Formula, Symmetry, Case, experimental value, Functional, Remark, Result
monoclinic ordered Al₂S₂Se₀.₅Te₀.₅, "C2/m, No. 12", -, -, hybrid DFT (HSE06), -, strong-absorption edge at α = 10 × 10⁴ cm⁻¹ 2.510 eV; 589 nm reflectivity 30.33 %; refractive index n (λ = 589 nm) 3.451; 589 nm extinction coefficient 0.059; refractive index n (λ = 193 nm) 1.767; 193 nm extinction coefficient 2.045
orthorhombic Bi2 O6 Zn1, "Pnnm, No. 58", -, -, DFT (r2SCAN), doubtful: two programs disagree under PBEsol, strong-absorption edge at α = 10 × 10⁴ cm⁻¹ 1.611 eV; refractive index n (λ = 589 nm) 2.629
Cu2CdSiS2Te2, C2, -, -, hybrid DFT (HSE06), -, strong-absorption edge at α = 10 × 10⁴ cm⁻¹ 2.699 eV; 589 nm reflectivity 27.07 %; refractive index n (λ = 589 nm) 3.163; 589 nm extinction coefficient 0.133; refractive index n (λ = 193 nm) 2.163; 193 nm extinction coefficient 1.889
orthorhombic Cr1 P1 Ru1, "Pnma, No. 62", at 7.5 GPa, -, DFT (r2SCAN), -, strong-absorption edge at α = 10 × 10⁴ cm⁻¹ 1.004 eV; 589 nm reflectivity 54.70 %; refractive index n (λ = 589 nm) 4.896; 589 nm extinction coefficient 2.910; refractive index n (λ = 193 nm) 1.934; 193 nm extinction coefficient 2.008
cinnabar-type HgSe, -, -, HgSe (F-43m): refractive index 3.46 (at 589 nm), r2SCAN+D3(BJ), -, strong-absorption edge at α = 10 × 10⁴ cm⁻¹ 2.268 eV; 589 nm reflectivity 36.67 %; refractive index n (λ = 589 nm) 4.061; 589 nm extinction coefficient 0.186; refractive index n (λ = 193 nm) 1.084; 193 nm extinction coefficient 1.739
monoclinic Ba2 O5 Y2, "C2/m, No. 12", -, -, DFT (PBEsol), -, strong-absorption edge at α = 10 × 10⁴ cm⁻¹ 4.428 eV; 589 nm reflectivity 13.95 %; refractive index n (λ = 589 nm) 2.192; 589 nm extinction coefficient 0.000; refractive index n (λ = 193 nm) 2.575; 193 nm extinction coefficient 1.006
tetragonal ordered Sr₀.₅Ca₀.₅MoO₄, "I4̄, No. 82", -, -, hybrid DFT (HSE06), -, strong-absorption edge at α = 10 × 10⁴ cm⁻¹ 5.435 eV; 589 nm reflectivity 11.88 %; refractive index n (λ = 589 nm) 2.052; 589 nm extinction coefficient 0.000; refractive index n (λ = 193 nm) 2.071; 193 nm extinction coefficient 1.278
Cs5AuO2Te, P4/mmm, -, -, ωB97X, -, strong-absorption edge at α = 10 × 10⁴ cm⁻¹ 7.325 eV; 589 nm reflectivity 5.931 %; refractive index n (λ = 589 nm) 1.644; 589 nm extinction coefficient 0.000; refractive index n (λ = 193 nm) 1.909; 193 nm extinction coefficient 0.002
Hf2ZrSiO8, P-42m, -, -, DFT (r2SCAN), -, strong-absorption edge at α = 10 × 10⁴ cm⁻¹ 5.727 eV; 589 nm reflectivity 13.18 %; refractive index n (λ = 589 nm) 2.140; 589 nm extinction coefficient 0.000; refractive index n (λ = 193 nm) 2.642
cubic ordered K₀.₅Rb₀.₅UO₃, "Fm3̄m, No. 225", -, -, DFT (PBEsol), -, strong-absorption edge at α = 10 × 10⁴ cm⁻¹ 3.136 eV; 589 nm reflectivity 17.34 %; refractive index n (λ = 589 nm) 2.427; 589 nm extinction coefficient 0.002; refractive index n (λ = 193 nm) 1.829; 193 nm extinction coefficient 1.170
Y2Ga4AlInN8, Amm2, -, -, DFT (PBEsol), -, strong-absorption edge at α = 10 × 10⁴ cm⁻¹ 2.918 eV; 589 nm reflectivity 23.43 %; refractive index n (λ = 589 nm) 2.859; 589 nm extinction coefficient 0.211; refractive index n (λ = 193 nm) 2.106; 193 nm extinction coefficient 1.761
hexagonal O2 Si1, "P6₃22, No. 182", uniaxial strain ε = -2.4% along [112̄0], "unstrained O2 Si1 (quartz, P3121): refractive index 1.5442 (at 589 nm, 293 K)", DSH, -, strong-absorption edge at α = 10 × 10⁴ cm⁻¹ 12.63 eV; 589 nm reflectivity 2.358 %; refractive index n (λ = 589 nm) 1.363; 589 nm extinction coefficient 0.000; refractive index n (λ = 193 nm) 1.402; 193 nm extinction coefficient 0.000